Computed values

## reaction Ru(EtCp)2* + O* → Ru(EtCp)* + cyclo[C(CH2CH3)(O)CHCHCHCH]* on Ru(0001) precovered with 5.0 O per nm², 1.59 nm² cell
rev-vdW-DF2 results
remark: DFT didn't follow the whole path
TS Ru···C distance (bond cleavage): 2.25 Å
d(C–O) at the transition state for the incipient bond: 3.09 Å
ν_imag of the transition state (magnitude, slab frozen): 79 cm⁻¹
q_Bader(ads) at the TS: -0.60 e
ΔE_ZPE‡ for the forward reaction: -0.04 eV